amorphous Si3N4 with surface densities of 4.3 NH2 and 4.3 NH per nm², MoO2Cl2 adsorbed on a full inhibitor layer of butyltrihydroxysilane (bound by Si(nBu)(OH)3 + NH2* → SiC4H11O3* + NH3; 3.4 per nm²), less one molecule per cell,, 1.16 nm² cell; optB88-vdW//r²SCAN+rVV10 (remark: not checked against measurements; one patch of a glass that a learned potential made; the reference layer relaxed to a lower form; the slab has a lower form); energy change on adsorption of the intact molecule (negative if bound) -1.35 eV
bare Ru(0001), methoxo(methyl)bis(methylcyclopentadienyl)hafnium adsorbed on a full inhibitor layer of (dimethylamino)trimethylsilane (bound by SiMe3(NMe2) → SiC5H14N* + ½ H2; 1.9 per nm²), 1.57 nm² cell; r²SCAN+rVV10 (remark: not checked against measurements); energy change on adsorption of the intact molecule (negative if bound) -0.68 eV
bare Cu(111), bis(ethylcyclopentadienyl)ruthenium adsorbed on a full inhibitor layer of butylphosphonic acid (bound by BuPO3H2 → PC4H10O3* + ½ H2; 5.4 per nm²), less one molecule per cell,, 1.48 nm² cell; r²SCAN+rVV10 (remark: not checked against measurements; the reference layer relaxed to a lower form); energy change on adsorption of the intact molecule (negative if bound) -0.53 eV
bare W(110), tricarbonyl(trimethylenemethane)ruthenium adsorbed on a full inhibitor layer of acetic acid (bound by AcOH → C2H3O2* + ½ H2; 7.4 per nm²), 1.48 nm² cell; r²SCAN+rVV10 (remark: not checked against measurements); energy change on adsorption of the intact molecule (negative if bound) -0.40 eV
amorphous Al2O3 with 7.2 OH per nm², Mo(CO)6 adsorbed on a full inhibitor layer of acetylacetone (enol) (bound by Hacac + OH* → C5H7O2* + H2O; 3.6 per nm²), 1.11 nm² cell; optB88-vdW//r²SCAN+rVV10 (remark: not checked against measurements; one patch of a glass that a learned potential made; the slab has a lower form); energy change on adsorption of the intact molecule (negative if bound) -0.67 eV
amorphous SiO2 with 4.1 OH per nm², tricarbonyl(trimethylenemethane)ruthenium adsorbed on a full inhibitor layer of (tert-butyl)(dimethylamino)dimethylsilane (bound by SiMe2(tBu)(NMe2) + H* → SiC6H15* + C2H7N; 2.1 per nm²), less one molecule per cell,, 1.45 nm² cell; HSE06-D3(BJ)//r²SCAN+rVV10 (remark: not checked against measurements; one patch of a glass that a learned potential made; the slab has a lower form); energy change on adsorption of the intact molecule (negative if bound) -0.69 eV
clean TiN(100) surface, MoCl5 adsorbed on a full inhibitor layer of benzenethiol (bound by PhSH → C6H5S* + ½ H2; 2.8 per nm²), less one molecule per cell,, 1.78 nm² cell; r²SCAN+rVV10 (remark: not checked against measurements; the inhibitors move aside, over an unknown barrier); energy change on adsorption of the intact molecule (negative if bound) -5.43 eV